Within PET-OMAD-S (machine-learned potential), LiAuSn2 (P-3m1) is found to have a formation energy from the elements of -0.3 eV/atom.